crystal  space group  theory  mean electron mass [electron masses]
Tl$_{2}$ZnS$_{2}$  Ibam  DFT-PBEsol  0.32